Computed values

We ran r2SCAN+rVV10 on dimorphite (As4S3) and found that its formation energy from the elements is -0.12 eV/atom.
When triclinic Hf3SnO8 in P-1, triclinic is calculated with r²SCAN, the formation energy from the elements is -3.30 eV/atom.
When trigonal Pd15B2 in P3, trigonal is calculated with r²SCAN, the formation energy from the elements is -0.13 eV/atom.
We ran r²SCAN on trigonal Ni2Si in P-3m1, trigonal and found that its formation energy from the elements is -0.40 eV/atom. Experimentally, Ni2Si (anti-PbCl2 type, low-temperature form, Pnma) has a formation enthalpy of -132 kJ/mol (298 K).
When rhombohedral BaNi4O8 in R-3m, rhombohedral is calculated with HSE, the formation energy from the elements is -1.25 eV/atom.
When tetragonal La3ScS in P4/nmm, tetragonal is calculated with r2SCAN+rVV10, the formation energy from the elements is -0.89 eV/atom.
When Mn3N in P6322 is calculated with r²SCAN, the formation energy from the elements is -0.34 eV/atom. Measurements on Mn3N (phase not stated) find a formation enthalpy of -31.2 kcal/mol (298 K).
We ran r²SCAN on tetragonal BaNi2AsP in I4mm, tetragonal and found that its formation energy from the elements is -0.81 eV/atom.
When cubic HfCuGa in F-43m, cubic is calculated with r²SCAN, the formation energy from the elements is -0.37 eV/atom.
When tetragonal AgCu2PSe4 in I-4, tetragonal is calculated with HSE06+D3, the formation energy from the elements is -0.16 eV/atom.
We ran r2SCAN+rVV10 on monoclinic CsBiHf2S6 in C2/m, monoclinic and found that its formation energy from the elements is -1.44 eV/atom.
When RbKLi2Mn4As4 in Cm is calculated with r²SCAN, the formation energy from the elements is -0.62 eV/atom.
We ran r²SCAN on BiZn2Ta3O12 in P-421m and found that its formation energy from the elements is -2.34 eV/atom.
We ran r2SCAN+rVV10 on Sb in Cmce (no spin) and found that its formation energy from the elements is 0.04 eV/atom. Experiment gives Sb (amorphous, IV, explosive) a formation enthalpy of 2.54 kcal/mol (298 K, relative to crystalline Sb III).
When monoclinic In3TiSe3S2 in Pm, monoclinic is calculated with r2SCAN+rVV10, the formation energy from the elements is -0.81 eV/atom.
When hexagonal Ti3W3C5N in P63mc, hexagonal is calculated with r²SCAN, the formation energy from the elements is -0.75 eV/atom.
We ran r²SCAN on tetragonal Ti3Ir4Al in I4/mmm, tetragonal and found that its formation energy from the elements is -0.97 eV/atom.
When monoclinic Na2Pd2In in P21/m, monoclinic (spin polarization neglected) is calculated with r2SCAN+rVV10, the formation energy from the elements is -0.29 eV/atom.
We ran r²SCAN on triclinic U3Hf6P10 in P1, triclinic and found that its formation energy from the elements is -1.32 eV/atom.
We ran r²SCAN on trigonal InSiAsO6 in P-31c, trigonal and found that its formation energy from the elements is -2.05 eV/atom.
When rhombohedral Bi2Te2S in R-3m, rhombohedral is calculated with HSE06+D3, the formation energy from the elements is -0.32 eV/atom.
When monoclinic Sr2Ca3Si2N6 in C2/m, monoclinic is calculated with r²SCAN, the formation energy from the elements is -1.28 eV/atom.
When orthorhombic Ba6NiBi2 in Amm2, orthorhombic is calculated with r²SCAN, the formation energy from the elements is -0.56 eV/atom.
When Co21PdAl17Te2 in I4mm is calculated with r²SCAN, the formation energy from the elements is -0.42 eV/atom.